Calculated properties

Crystal	Symmetry	Functional	Remark	Energy of mixing ΔE_mix (reference states: GaPO4 and AlPO4, both in space group P3121) [meV/atom]
Al1 Ga2 O12 P3	No. 5	LAK	doubtful: it includes the strain energy of another functional's geometry	0.475